DFT results

DFT-r2SCAN predicts that BiSn2In2Sb (P-4m2) has an InSnBi–InSnSb mixing energy (F-43m endmembers as reference) of -1.483 meV/atom.
DFT-r2SCAN predicts that BiSn4In4Sb3 (P-43m) (remark: doubtful: the cell and its end members may not have kept one structure) has an InSnBi–InSnSb mixing energy (F-43m endmembers as reference) of -1.478 meV/atom.